Calculated properties

* TaNbO5 in Pm, +2% uniaxial strain along [001], other dimensions held: PBEsol strain-induced change in total energy 5.392 meV per atom, uniaxial tensile stress (negative in compression) 6.567 GPa
* scandium gallium aluminum nitride (ScGaAl2N4) in No. 111, +1.6% (001) biaxial strain, out-of-plane dimension fixed: PBEsol strain-induced change in total energy 6.716 meV per atom, mean in-plane stress (negative in compression) 5.801 GPa